Calculations on an O atom (bonded to 1 In and 3 Zn at 1.93 to 2.18 Å) in amorphous InGaZnO4 of low density (4.75 g/cm³) (defect-free, quenched sample 1) with r²SCAN with semicore states (remark: such values missed their lab check; a learned potential made the glass) yield a quadrupole coupling C_Q of ¹⁷O of 2.06 MHz.